First-principles data

According to HISS, the N interstitial in cubic diamond (carbon) (net spin moment: 1 μB for charge 0, 0 μB for charge -1) has an offset ΔQ of the potential energy curve minima for charge states 0 and -1 of 0.24 amu^½ Å and a largest single-atom relaxation between charge states 0 and -1 of 0.02 Å.
At the LAK on r2SCAN geometries level, an O atom (bonded to 2 Ga and 1 Zn; 2.49 Å from the defect) at an O vacancy with one H 2.4 Å away (charge -1; as H on metal; the missing O was bonded to 3 In and 1 Ga; the metals nearest to the vacant site are Ga at 1.4 Å, In at 1.9 Å, In at 2.1 Å, In at 2.5 Å and Ga at 3.4 Å) in a-InGaZnO4 (remark: such values missed their lab check; a learned potential made the glass; it may ionize in a larger cell; metals trap two of the electrons, and in HSE06 such forms are almost never as stable as charge +1) shows an oxygen-17 quadrupolar coupling C_Q of 5.26 MHz.
At the rev-vdW-DF2 level, the band of the symmetric C-H stretch of CH3 bonded to O (one mode per cell) at the reacting site before the step OMe* → H2C=O* + H* (earlier: OMe is adsorbed alone) on clean (0001) surface of ruthenium (cell area 1.0 nm²) shows an average bond length for the stretching mode of 1.102 Å.
At the rev-vdW-DF2 level, AlCpI2 adsorbed on Al/Cu-terminated θ-CuAl2(101) shows a shortest Al-Cu distance (adsorbate Al, surface Cu) of 2.33 Å, a shortest bond from adsorbate Al to surface Al of 3.12 Å, a shortest I-Al distance (adsorbate I, surface Al) of 2.76 Å, an aluminum–carbon bond length in the adsorbate of 2.09 Å, a d_max(C-C) within the adsorbate of 1.46 Å and a r_max(Al–I), adsorbate-internal bonds of 2.85 Å.
At the r2SCAN molecular dynamics level, the recoil ejection of Si(OH) from the surface of Si0.5Ge0.5(100) with OH on each dimer's Si and H on its Ge, alternating sides along the row (kick along the outward normal to the group Si(OH) as a whole, which has 2 Si-Ge and 1 Si-Si bonds to the surface and whose Si lies 2.13 Å below the highest atom, 1.22 nm² cell at 0 K, one trajectory after a recoil of 8.098 eV) shows a rise in potential energy 8.8 fs into the simulation of 0.94 eV, a rise in potential energy 19.3 fs into the simulation of 2.90 eV, a rise in potential energy 31.3 fs into the simulation of 4.53 eV, a rise in potential energy 46.3 fs into the simulation of 5.12 eV, a rise in potential energy 62.8 fs into the simulation of 5.41 eV and a rise in potential energy 80.8 fs into the simulation of 5.75 eV.
At the r2SCAN with HSE06 band edges level, an Y atom occupying a Zn lattice site in ordered Mg0.5Zn0.5O (#26) (ordered structure, atoms exchanged with the bulk elements) (remark: not checked against measurements) shows a defect formation energy at mid-gap of -4.67 eV and a thermodynamically stable charge state at E_F = E_VBM + E_g/2 of 1 e.
According to r²SCAN, a pair made of a P atom occupying a Si lattice site and a N atom occupying an O lattice site in hafnium orthosilicate (#141) (in the q = -2 charge state) has a q_Bader(O) averaged over 3 atoms 3.3 Å from the defect center of -1.47 e, a Bader charge of one Hf atom 3.4 Å from the defect center of 2.71 e, a Bader charge of one O atom 3.5 Å from the defect center of -1.50 e, a Bader charge of one O atom 3.7 Å from the defect center of -1.49 e, a Bader charge of one Hf atom 4.1 Å from the defect center of 2.66 e and a Bader charge of one O atom 4.3 Å from the defect center of -1.50 e.
According to RPBE ΔSCF on r2SCAN+rVV10 geometries, a C atom (in C2H4; bonded to 2 H and C, and to Pt of the surface; one of 2 alike) of the adsorbed product of the step Et* → CH2=CH2* + H* (earlier: Et is adsorbed alone) on bare Pt(111) (coverage 0.94 per nm²) (remark: the program warned about the relaxation's electronic state; the product may have lower forms) has a C 1s binding energy (referenced to the Fermi level, calibrated to one measured line) of 283.37 eV.